Simulation summary

PET-MAD-S 1.6 (machine-learned potential) gives rhombohedral CdPbF<sub>6</sub> (space group R-3, rhombohedral) a cell volume per atom of 16 A^3/atom. r2SCAN predicts that rhombohedral BeCd<sub>3</sub>S<sub>2</sub>Se<sub>2</sub> (space group R3m, rhombohedral) has a cell volume per atom of 24 A^3/atom. MN15 predicts that orthorhombic Cs<sub>3</sub>AuIBr (space group Imm2, orthorhombic) (remark: doubtful: it includes the strain energy of another functional's geometry) has a mixing energy relative to Cs<sub>3</sub>AuI<sub>2</sub> and Cs<sub>3</sub>AuBr<sub>2</sub> in the Immm structure of 3.519 meV/atom. HISS gives Mn3PdC (space group Pm-3m) (remark: not the ground state) a magnetization M of 2.5 μB per atom. r2SCAN predicts that tetragonal CdPtNiZn (space group I-4m2, tetragonal) has a (ρλ)_ab of 12.48 10⁻¹⁶ Ω m² and a product of resistivity and electron mean free path along the c direction of 7.530 10⁻¹⁶ Ω m². PET-OMat-S (machine-learned potential) gives orthorhombic HfW<sub>2</sub>N (space group Cmmm, orthorhombic) (remark: without LO-TO splitting) a highest phonon wavenumber at q = 0 (without LO–TO splitting) of 566 1/cm. LAK predicts that rhombohedral KNaSnPbBr<sub>6</sub> (space group R3, rhombohedral) (remark: doubtful: it includes the strain energy of another functional's geometry) has an E<sub>f</sub> of -1.5 eV/atom. HSE06 predicts that tetragonal Ca<sub>2</sub>RuGaN (space group P4/mmm, tetragonal) has a cell volume per atom of 19 A^3/atom. HSE06 gives orthorhombic Cs<sub>2</sub>VI<sub>3</sub>F (space group Immm, orthorhombic) (uniaxial [010] strain of +2%) a magnetization M of 0.4 μB per atom. LDA predicts that tetragonal Ba<sub>2</sub>AuO<sub>4</sub> (space group I4/mmm, tetragonal) has a cell volume per atom of 16 A^3/atom. PET-MAD-S 1.6 (machine-learned potential) gives rhombohedral Y<sub>2</sub>AsTe (space group R-3m, rhombohedral) (remark: without LO-TO splitting) a highest phonon wavenumber at q = 0 (without LO–TO splitting) of 209 1/cm. mTASK predicts that hexagonal MgMoN<sub>2</sub> (space group P6<sub>3</sub>/mmc, hexagonal) (sheared by +4.5% between the [0001] and [11-20] axes) has a calculated smallest valence-to-conduction band gap at the same k-point of 1.997 eV. AM05 predicts that tetragonal SrAcInO<sub>4</sub> (space group I4mm, tetragonal) has a calculated smallest valence-to-conduction band gap at the same k-point of 3.409 eV. rev-vdW-DF2 predicts that Ru2CuZn (space group P4mm) has a cell volume per atom of 13 A^3/atom. LDA predicts that FeCu2In4 (space group I4/mmm) (remark: not the ground state; doubtful: the run may have ended in a false, metastable or unconverged electronic or spin state) has a density of electronic states g(E) within roughly 0.2 eV on either side of the Fermi level of 0.781 states/eV per atom and a max. atomic spin moment m<sub>s</sub> of 0.000 Bohr magnetons. HSE06 gives tetragonal RbKZnO<sub>2</sub> (space group I4mm, tetragonal) a calculated smallest valence-to-conduction band gap at the same k-point of 3.433 eV.